Simulation summary

According to DD-PBE0 on r2SCAN geometries, an additional Sb atom in carbon-doped oxide (SiCOH) with one methyl per Si atom (charge +2, Fermi level at mid-gap, mean over cells' lowest sites) (remark: not checked against measurements; the glass is a bond-switching model) has a solution energy relative to an isolated Sb atom of 2.84 eV.
At the LDA on r2SCAN geometries level, the (0001) extrinsic stacking fault in Sc (P6<sub>3</sub>/mmc, No. 194) (remark: not checked against measurements) shows a planar fault energy of 235 mJ/m².
According to rev-vdW-DF2, a pseudomorphic Fe film on fcc Co(100) (remark: the same calculation in r2SCAN+rVV10 missed its lab check on wetting; the program warned about an electronic state) has a ΔE per atom for adding monolayer 3 from unstrained bulk metal of 0.08 eV.
According to r2SCAN-D4/SMD//B3LYP-D4, the neutral hydrolysis of the Si-N bond in the silicon oxynitride cluster model Si(NHSiH<sub>3</sub>)(OSiH<sub>3</sub>)(OH)-NHSiH<sub>3</sub> in water (3 further explicit waters, in pure water, associative path) (remark: this method missed its lab check; in ωB97M-V/SMD it lies below a neighboring minimum, so is no barrier from that side) has a Gibbs energy change at 25 °C on going from the separated reactants to transition state 1 (Si-O formation accompanied by 2 H transfers) of 67.6 kJ/mol, a Gibbs energy ΔG of transition state 2 (transfer of hydrogen) relative to the infinitely separated reactants at 25 °C of 67.0 kJ/mol and a Gibbs free energy of TS3 (Si-N bond cleavage) relative to the separated reactants at 25 °C of 20.4 kJ/mol.
At the B2GP-PLYP-D3(BJ)//ωB97X-D3(BJ) level, the gas-phase dissociative electron attachment e⁻ + Ru(acac)(CO) → Ru(CO)⁻ + acac (acac: acetylacetonato) (remark: not checked against measurements; spin-contaminated) shows a thermodynamic threshold energy at 0 K of 2.82 eV.
At the rev-vdW-DF2 level, F adatom on Rh(111) already carrying 15.9 Si atoms/nm² (1.01 nm² cell) (remark: this method missed its lab check on clean surfaces) shows an adsorption energy ΔE<sub>ads</sub> (exothermic negative) of -4.71 eV and a change in E<sub>ads</sub> with respect to the pristine surface (positive = less strongly bound) of -0.94 eV.
According to PBEsol (partly with r2SCAN force constants) + T-matrix and Boltzmann transport, Sb at the B position in BN (F-43m, No. 216) (neutral, 1e20 defects/cm³) (remark: the same calculation in r2SCAN missed its lab check; from a small supercell, whose images affect the defect strongly) has a phonon thermal conductivity k<sub>ph</sub> at room temperature for a Casimir length of 20 nm of 50.1 W/m·K, a phonon thermal conductivity k<sub>ph</sub> at room temperature for a Casimir length of 100 nm of 102 W/m·K and a phonon thermal conductivity k<sub>ph</sub> at room temperature for a Casimir length of 1000 nm of 150 W/m·K.
At the r2SCAN+rVV10 level, the band of the rock of CH2 bonded to C and N (mixed with the rock of CH3 bonded to C; one mode per cell) at the reacting site after the step Si-H* + Hf(NEtMe)4 → Si-NEtMe* + HfH(NEtMe)3 on Si(100)-(2×1), with one H on each dimer atom (1.2 nm² cell) (remark: the product may have lower forms) shows a harmonic frequency of 793 1/cm and a harmonic frequency with H replaced by D of 584 1/cm.
According to harmonic transition-state theory on optB88-vdW//rev-vdW-DF2, AlH(CH<sub>3</sub>)<sub>2</sub>Cl* → AlH(CH<sub>3</sub>)Cl* + CH<sub>3</sub>* on Al/Rh-terminated RhAl(110) (remark: the same calculation in rev-vdW-DF2 missed its lab check on barriers; only an estimate, as no saddle converged) has a log10 of the reverse rate coefficient in s⁻¹ per surface site at 300 °C, for unit coverages of the reacting species of 11.2.
At the PBEsol level, adsorbed atomic N on the (111) surface of Cu (Fm-3m) (unreconstructed, with the B step (close-packed, with a triangular microfacet), on the vicinal (332) surface with terraces 11.7 Å wide, one N per 7.6 Å of step, with N at the step, in an fcc hollow, bonded to 2 Cu of the step's edge and 1 Cu of the terrace) shows a height h above the ideal (unrelaxed) step edge of 0.94 Å, an in-plane offset Δx from the unrelaxed step edge in the step-down direction of -0.69 Å and a shortest nitrogen-copper distance of 1.81 Å.
At the r2SCAN level, vanadium at the Ga position in InGaZnO<sub>4</sub> (P2/m, No. 10) (Ga and Zn ordered in rows, charge +2, atom: Zn with 5 O at 1.96 to 2.27 Å, 3.4 Å from the defect) shows a ground-state q<sub>Bader</sub>(Zn) of 1.35 e and a Δq<sub>Bader</sub>(Zn) relative to the pristine bulk of 0.02 e.
At the r2SCAN+rVV10 level, the ligand transfer F* + BBr3 → Br* + BFBr2, which hands Br to a top Hf atom (originally bonded to 5 F and 3 O) on fluorinated monoclinic HfO<sub>2</sub>(-111) surface at a F coverage of 18.3 nm⁻² (1.31 nm² cell) (remark: not checked against measurements; a surface atom is also pulled from its site; the starting site has a lower form; the surface is metastable, as it has a lower form) shows a reaction energy before product desorption, relative to the separated reactants of -0.14 eV.